DFT results

When lithium diffusion by exchange with a vacancy in ScAl (space group Pm$\bar{3}$m, cubic) (at an Al lattice site with a paired Al vacancy, rich limits bounded by the pure elements or by spontaneously forming vacancies, no competing compounds included) is calculated with optB86b-vdW on r2SCAN geometries (remark: the same calculation in r2SCAN missed its lab check; the whole cell distorts, so it may depend on the cell's size; an upper bound; diffusion in real samples may be far faster), the diffusion activation energy at the equilibrium vacancy concentration under Sc-rich conditions is 3.20 eV and the diffusion activation energy at the equilibrium vacancy concentration under Al-rich conditions is 4.15 eV.
When indium diffusion by exchange with a vacancy in Ni$_2$Al$_3$ (space group P$\bar{3}$m1, trigonal) (at an Al lattice site with a paired Al vacancy, rich limits bounded by the pure elements or by spontaneously forming vacancies, no competing compounds included) is calculated with PBEsol on r2SCAN geometries (remark: the same calculation in r2SCAN missed its lab check; an upper bound; diffusion in real samples may be far faster), the diffusion activation energy at the equilibrium vacancy concentration under Ni-rich conditions is 2.66 eV and the diffusion activation energy at the equilibrium vacancy concentration under Al-rich conditions is 3.69 eV.
When iron diffusion by exchange with a vacancy in ruthenium monosilicide (space group Pm$\bar{3}$m, cubic) (at a Ru lattice site with a paired Ru vacancy, rich limits bounded by the pure elements or by spontaneously forming vacancies, no competing compounds included) is calculated with r2SCAN meta-GGA (remark: this method missed its lab check; an upper bound; diffusion in real samples may be far faster), the diffusion activation energy at the equilibrium vacancy concentration under Ru-rich conditions is 4.83 eV and the diffusion activation energy at the equilibrium vacancy concentration under Si-rich conditions is 4.56 eV.
We ran optB86b-vdW on r2SCAN geometries on Au migration by the vacancy mechanism in Os (space group P63/mmc) (on Os's site, paired with a vacancy of Os) (remark: the same calculation in r2SCAN missed its lab check on differences between solutes) and found that its Q with thermal equilibrium vacancies is 5.79 eV and its activation energy of diffusion at a fixed vacancy concentration is 2.48 eV.